Q: What does PBEsol+DMFT give for Fe5Co4Si3 [No. 44]?
A: The theoretical energy band gap is 0.00 eV.

Q: What does HSE12s give for a LuAgTe2(11-20) slab [No. 164] (10.6 Å thick)?
A: The theoretical energy band gap is 1.67 eV.

Q: What does hybrid DFT (HSE06) give for In4Ta3NbO16 [No. 5]?
A: The theoretical energy band gap is 4.60 eV.

Q: What does PBEsol+DMFT give for Tl2MnBrCl5 [No. 107]?
A: The theoretical energy band gap is 1.25 eV.

Q: What does hybrid DFT (HSE06) give for CdHgMgO3 [No. 9]?
A: The theoretical energy band gap is 1.53 eV.

Q: What does WC give for the (11-20) surface of CdHgZnTe3 [P3m1] (9.0 Å film)?
A: The theoretical energy band gap is 1.15 eV.

Task: estimate the rVV10 result for Bi2Sb4Se4Te5 [No. 8] (remark: doubtful: the gap is so narrow that the bands may be crossed or inverted).
Answer: theoretical energy band gap 0.12 eV

Q: What does hybrid DFT (HSE06) give for a Ta3WRu2(101) slab [No. 123] (9.0 Å thick)?
A: The theoretical energy band gap is 0.00 eV.

Q: What does HSE12 give for InTeS [P21/c]?
A: The theoretical energy band gap is 0.00 eV.

Task: estimate the DFT (PBEsol) result for MgAl2Te4 [No. 40].
Answer: theoretical energy band gap 1.02 eV

Q: What does HISS+SOC give for KLi2Sb [No. 59]?
A: The theoretical energy band gap is 1.67 eV.

Q: What does DFT (r2SCAN) give for the (10-11) surface of SrLa2 [P-3m1] (15.5 Å film)?
A: The theoretical energy band gap is 0.00 eV.